Calculated properties

- Bi12 Ca1 Pd4 (Im-3): r2SCAN+rVV10 shear modulus 17.2 GPa, tensile modulus 47.7 GPa, Poisson's ratio 0.39, D<sub>calc</sub> 10.2 g/cc, bulk modulus of elasticity 70.7 GPa, A<sub>U</sub> 1.3